[r2SCAN+rVV10] a-In0.17Ag0.05As0.21Se0.57 (remark: a learned potential made the glass; this method failed its lab check; its conductivities tend to be low): Allen-Feldman thermal conductivity at 100 K = 0.161 W/(m K), Allen-Feldman thermal conductivity at 150 K = 0.172 W/(m K), Allen-Feldman thermal conductivity at 200 K = 0.177 W/(m K), Allen-Feldman thermal conductivity at 250 K = 0.179 W/(m K), Allen-Feldman thermal conductivity at 400 K = 0.181 W/(m K), Allen-Feldman thermal conductivity at 500 K = 0.182 W/(m K)
[r2SCAN+rVV10] a-Ge0.09Se0.75S0.16 (remark: a learned potential made the glass; this method failed its lab check; its conductivities tend to be low): Allen-Feldman thermal conductivity at 600 K = 0.130 W/(m K)
[r2SCAN+rVV10] amorphous Ta69Zr31 oxide (remark: a learned potential made the glass; this method failed its lab check; its conductivities tend to be low): Allen-Feldman thermal conductivity at 100 K = 0.383 W/(m K), Allen-Feldman thermal conductivity at 150 K = 0.521 W/(m K), Allen-Feldman thermal conductivity at 200 K = 0.623 W/(m K), Allen-Feldman thermal conductivity at 250 K = 0.697 W/(m K), Allen-Feldman thermal conductivity at 400 K = 0.822 W/(m K), Allen-Feldman thermal conductivity at 500 K = 0.864 W/(m K)
[r2SCAN+rVV10] a-Ge0.2Sb0.29Te0.44Se0.07 (remark: a learned potential made the glass; this method failed its lab check; its conductivities tend to be low): Allen-Feldman thermal conductivity at 100 K = 0.153 W/(m K), Allen-Feldman thermal conductivity at 150 K = 0.160 W/(m K), Allen-Feldman thermal conductivity at 200 K = 0.162 W/(m K), Allen-Feldman thermal conductivity at 250 K = 0.163 W/(m K), Allen-Feldman thermal conductivity at 400 K = 0.165 W/(m K), Allen-Feldman thermal conductivity at 500 K = 0.165 W/(m K)
[r2SCAN+rVV10] a-Ge0.5Te0.17Se0.24S0.09 (remark: a learned potential made the glass; this method failed its lab check; its conductivities tend to be low): Allen-Feldman thermal conductivity at 100 K = 0.171 W/(m K), Allen-Feldman thermal conductivity at 150 K = 0.183 W/(m K), Allen-Feldman thermal conductivity at 200 K = 0.188 W/(m K), Allen-Feldman thermal conductivity at 250 K = 0.190 W/(m K), Allen-Feldman thermal conductivity at 400 K = 0.193 W/(m K), Allen-Feldman thermal conductivity at 500 K = 0.194 W/(m K)
[r2SCAN+rVV10] a-Zr0.37Hf0.27Ti0.19La0.17O1.915 (remark: a learned potential made the glass; this method failed its lab check; its conductivities tend to be low): Allen-Feldman thermal conductivity at 100 K = 0.420 W/(m K), Allen-Feldman thermal conductivity at 150 K = 0.592 W/(m K), Allen-Feldman thermal conductivity at 200 K = 0.719 W/(m K), Allen-Feldman thermal conductivity at 250 K = 0.809 W/(m K), Allen-Feldman thermal conductivity at 400 K = 0.951 W/(m K), Allen-Feldman thermal conductivity at 500 K = 0.994 W/(m K)
[r2SCAN+rVV10] amorphous Ga21Se79 (remark: a learned potential made the glass; this method failed its lab check; its conductivities tend to be low): Allen-Feldman thermal conductivity at 600 K = 0.155 W/(m K)
[r2SCAN+rVV10] a-P0.14Se0.86 (remark: a learned potential made the glass; this method failed its lab check; its conductivities tend to be low): Allen-Feldman thermal conductivity at 600 K = 0.142 W/(m K)
[r2SCAN+rVV10] a-Ta0.82Al0.18O2.32 (remark: a learned potential made the glass; this method failed its lab check; its conductivities tend to be low): Allen-Feldman thermal conductivity at 600 K = 0.816 W/(m K)
[r2SCAN+rVV10] a-Ge0.27As0.27Se0.2S0.26 (remark: a learned potential made the glass; this method failed its lab check; its conductivities tend to be low): Allen-Feldman thermal conductivity at 100 K = 0.158 W/(m K), Allen-Feldman thermal conductivity at 150 K = 0.171 W/(m K), Allen-Feldman thermal conductivity at 200 K = 0.176 W/(m K), Allen-Feldman thermal conductivity at 250 K = 0.179 W/(m K), Allen-Feldman thermal conductivity at 400 K = 0.182 W/(m K), Allen-Feldman thermal conductivity at 500 K = 0.183 W/(m K)
[r2SCAN+rVV10] a-Ge0.47Se0.53 (remark: a learned potential made the glass; this method failed its lab check; its conductivities tend to be low): Allen-Feldman thermal conductivity at 600 K = 0.199 W/(m K)
[r2SCAN+rVV10] non-crystalline Hf–Zr–O (21.3 at.% Hf, 12 at.% Zr and 66.7 at.% O) (remark: a learned potential made the glass; this method failed its lab check; its conductivities tend to be low): Allen-Feldman thermal conductivity at 100 K = 0.430 W/(m K), Allen-Feldman thermal conductivity at 150 K = 0.603 W/(m K), Allen-Feldman thermal conductivity at 200 K = 0.733 W/(m K), Allen-Feldman thermal conductivity at 250 K = 0.826 W/(m K), Allen-Feldman thermal conductivity at 400 K = 0.976 W/(m K), Allen-Feldman thermal conductivity at 500 K = 1.02 W/(m K)
[r2SCAN+rVV10] a-In0.1Ge0.05S0.85 (remark: a learned potential made the glass; this method failed its lab check; its conductivities tend to be low): Allen-Feldman thermal conductivity at 600 K = 0.173 W/(m K)
[r2SCAN+rVV10] a-Ti0.59Al0.18Zr0.18Si0.05O1.91 (remark: a learned potential made the glass; this method failed its lab check; its conductivities tend to be low): Allen-Feldman thermal conductivity at 600 K = 1.36 W/(m K)
[r2SCAN+rVV10] amorphous Ta58Bi25Zn9Al8 oxide (remark: a learned potential made the glass; this method failed its lab check; its conductivities tend to be low): Allen-Feldman thermal conductivity at 100 K = 0.337 W/(m K), Allen-Feldman thermal conductivity at 150 K = 0.456 W/(m K), Allen-Feldman thermal conductivity at 200 K = 0.545 W/(m K), Allen-Feldman thermal conductivity at 250 K = 0.610 W/(m K), Allen-Feldman thermal conductivity at 400 K = 0.719 W/(m K), Allen-Feldman thermal conductivity at 500 K = 0.755 W/(m K)
[r2SCAN+rVV10] a-Zn0.57Si0.22Sn0.21O1.43 (remark: a learned potential made the glass; this method failed its lab check; its conductivities tend to be low): Allen-Feldman thermal conductivity at 600 K = 0.809 W/(m K)
[r2SCAN+rVV10] a-In0.08Ge0.2Se0.72 (remark: a learned potential made the glass; this method failed its lab check; its conductivities tend to be low): Allen-Feldman thermal conductivity at 600 K = 0.145 W/(m K)
[r2SCAN+rVV10] a-Sb0.28Te0.2Se0.52 (remark: a learned potential made the glass; this method failed its lab check; its conductivities tend to be low): Allen-Feldman thermal conductivity at 600 K = 0.170 W/(m K)
[r2SCAN+rVV10] a-La0.61Si0.22Al0.11Zr0.06O1.64 (remark: a learned potential made the glass; this method failed its lab check; its conductivities tend to be low): Allen-Feldman thermal conductivity at 600 K = 0.770 W/(m K)
[r2SCAN+rVV10] amorphous Ge34As15Se51 (remark: a learned potential made the glass; this method failed its lab check; its conductivities tend to be low): Allen-Feldman thermal conductivity at 600 K = 0.170 W/(m K)
[r2SCAN+rVV10] a-Si0.11C0.59O0.1H0.2 (2.711 g/cc) (remark: a learned potential made the glass; the glass is under strong stress; this method failed its lab check; its conductivities tend to be low): Allen-Feldman thermal conductivity at 100 K = 0.401 W/(m K), Allen-Feldman thermal conductivity at 150 K = 0.679 W/(m K), Allen-Feldman thermal conductivity at 200 K = 0.926 W/(m K), Allen-Feldman thermal conductivity at 250 K = 1.13 W/(m K), Allen-Feldman thermal conductivity at 400 K = 1.56 W/(m K), Allen-Feldman thermal conductivity at 500 K = 1.72 W/(m K)
[r2SCAN+rVV10] a-Si0.35Sr0.24Ti0.22Al0.19O1.665 (remark: a learned potential made the glass; this method failed its lab check; its conductivities tend to be low): Allen-Feldman thermal conductivity at 100 K = 0.406 W/(m K), Allen-Feldman thermal conductivity at 150 K = 0.546 W/(m K), Allen-Feldman thermal conductivity at 200 K = 0.643 W/(m K), Allen-Feldman thermal conductivity at 250 K = 0.712 W/(m K), Allen-Feldman thermal conductivity at 400 K = 0.831 W/(m K), Allen-Feldman thermal conductivity at 500 K = 0.872 W/(m K)
[r2SCAN+rVV10] a-LaSiAlOxNy (La:Si:Al = 59:36:5, O:N = 79:21) (remark: a learned potential made the glass; this method failed its lab check; its conductivities tend to be low): Allen-Feldman thermal conductivity at 600 K = 0.751 W/(m K)
[r2SCAN+rVV10] a-Zn0.42Sn0.27Ge0.18Al0.13O1.515 (remark: a learned potential made the glass; this method failed its lab check; its conductivities tend to be low): Allen-Feldman thermal conductivity at 100 K = 0.433 W/(m K), Allen-Feldman thermal conductivity at 150 K = 0.573 W/(m K), Allen-Feldman thermal conductivity at 200 K = 0.668 W/(m K), Allen-Feldman thermal conductivity at 250 K = 0.734 W/(m K), Allen-Feldman thermal conductivity at 400 K = 0.839 W/(m K), Allen-Feldman thermal conductivity at 500 K = 0.871 W/(m K)